[ωB97M-V//ωB97X-D3(BJ)] loss of Br⁻ from gaseous RuCl₃Br⁻ to give RuCl₃ (remark: not checked against measurements): dissociation energy D_0 = 2.79 eV